DFT results

Within r2SCAN+rVV10//rev-vdW-DF2, the reaction HI* → H* + I* on Rh(111) precovered with 1.9 (MeCp) per nm² (slab area 1.57 × 10⁻¹⁴ cm² per cell) (remark: the same calculation in rev-vdW-DF2 missed its lab check on clean surfaces' barriers; the saddle is mainly another motion than the bond's breaking; the slab's lower magnetic state isn't used) is found to have an Ea of the reverse step, with the products adsorbed apart as the reference of 2.29 eV.

the gas-phase protolysis transition state [Ti(CH3)Cl3···HN(CH3)2]‡ leading to Ti(N(CH3)2)(CH3)Cl2 + HCl (singlet reaction channel) was studied in ωB97X-D3(BJ), where its d(Ti–Cl) of the breaking bond equals 3.23 Å, its Mayer bond order of the breaking Ti–Cl bond equals 0.21, its d(H–N) of the breaking bond equals 1.44 Å, its Mayer bond order of the breaking H–N bond equals 0.23, its d(Ti–N) of the forming bond equals 1.92 Å and its Mayer bond order of the developing titanium–nitrogen bond equals 0.88.

Within LAK with a full core hole on r2SCAN geometries, the mean spectrum of 8 random O atoms in amorphous indium gallium oxide with an atomic In:Ga ratio of 2:1 (defect-free, melt-quenched sample 4, broadened by 1 eV, energy scale aligned to the experimental peak of ZnO) (remark: not checked against measurements; a learned potential made the glass) is found to have an oxygen K-edge photoabsorption cross section at peak 1 of 2 of 0.96 Mb and an O K-edge XAS intensity at the top of peak 2 of 2 (as a cross section) of 0.82 Mb.

An O atom (bonded to 1 Ga and 3 Zn; 2.74 Å from the defect) at an O vacancy (charge 0; the missing O was bonded to 1 Ga and 3 Zn; nearest metals Ga at 1.4 Å, Zn at 1.7 Å, Zn at 1.8 Å, Zn at 2.5 Å and Zn at 3.5 Å) in amorphous In-Ga-Zn oxide (In:Ga:Zn = 1:3:6) was studied in HSE06 on r2SCAN geometries (remark: such values missed their lab check; a learned potential made the glass), where its ¹⁷O quadrupole coupling C_Q (eQV_zz/h) equals -3.03 MHz.